Computed values

| compound | symmetry | case | method | result |
|---|---|---|---|---|
| NaLiZnSe2 | P3m1 | - | HSE06 hybrid DFT | formation energy -1.14 eV/atom |
| Ac2SnTe4Se3 | Cmcm | - | r2SCAN+rVV10 | share of sunlight that a flat surface absorbs 46 %; plasmonic quality −ε1/ε2 at 633 nm 0.00; reflectance at 633 nm 36 %; transmittance of daylight through a film 10 nm thick 48 %; contrast of the reflectance between polarisations at 633 nm 11 points; ratio of the second-greatest to the greatest of the three principal plasma energies 1 |
| CdInGaTe₄ | I-4 | - | r2SCAN meta-GGA | electronic permittivity by r2SCAN 8.81 |
| rhombohedral LiNbO₃ | R3c | - | PBE0 | magnetic moment 0.00 μB/atom |
| KBaInBr4 | I212121 | - | G0W0 from r2SCAN (with r2SCAN's spin-orbit coupling added) | theoretical least direct gap by G0W0 with spin-orbit coupling 5.39 eV; theoretical excess of the least direct gap over the band gap by G0W0 with spin-orbit coupling 0.19 eV |
| Ca2NI | R-3m | - | r2SCAN+rVV10 | hole mass in the heaviest direction 4.314 mₑ; holes' distance to the next band at their edge 0.00 eV; limited density-of-states mass of the electrons 1.40 mₑ |
| Tl6PdO3 | P-31m | - | HSE06 hybrid DFT | theoretical band gap 0.00 eV |
| Ra₂SrHf₃O₉ | Fmmm | start: HSE06 | G0W0 from HSE06 | least direct gap by G0W0 from HSE06 6.25 eV; excess of the least direct gap over the band gap by G0W0 from HSE06 0.00 eV |
| KSrSb | P4/nmm | - | r2SCAN meta-GGA | electronic permittivity 7.19; lowest optical vibration at Γ 55 cm⁻¹; highest vibration at Γ, with the longitudinal shift 163 cm⁻¹; mean frequency of the polar vibrations 84 cm⁻¹ |
| HgHfF₆ | R-3 | - | r2SCAN meta-GGA | theoretical band gap 4.21 eV |
| α-PdCl2 | Pnnm | - | r2SCAN+rVV10, averaged at 300 K | mean hole mass 2.31 mₑ |
| double perovskite Ba2YSbO6 | Fm-3m | - | r2SCAN+rVV10 | magnetic moment 0.00 μB/atom |